DFT results

| Compound | Symmetry | Method | Remark | Calculated band-gap energy [eV] |
|---|---|---|---|---|
| Cu16Zn7InSn8NTe7Se24 | Cm | HSEsol | - | 0.53 |
| TbEr3Br6 | P2/m | HSE06 | 4f levels left out | 1.25 |